Within r2SCAN, Y on Hf's site near the interface of monoclinic HfO2(001) on amorphous SiO2 (distance from interface 2 into m-HfO2: 0.9 Å, site bonded to 7 oxygen atoms) (remark: one site in one model; a metastable level in HSE06; involves a charge at which the stack's own anions bond to each other; the same calculation in HSE06 missed its lab check) is found to have a CTL (+1/0) relative to the m-HfO2 VBM of 0.55 eV.